Y2Se3 (P-3m1, No. 164) was studied in DFT-LDA, where its hole effective mass (harmonic mean over directions) equals 0.247 m_0 and its median ħω of optical transitions equals 4.264 eV.

Within r2SCAN meta-GGA, In2BAl2N5 (I-4m2, No. 119) is found to have a CBM effective mass of 0.22 m_0.